First-principles data

Calculations on CdAl2SnO6 (space group P-3m1) with MACE-MPA-0+D3(BJ) (machine-learned potential) yield an elastic constant C44 of 65.51 GPa.

With EAM (force field), we obtain for Cu₄Pt (space group R3̄m) an elastic constant C44 of 37.25 GPa, a Poisson's ratio (Hill average) of 0.365, a longitudinal speed of sound in a polycrystal of 3.970 km/s, a transverse speed of sound in a polycrystal of 1.830 km/s and an elastic Debye temperature of 266.3 K.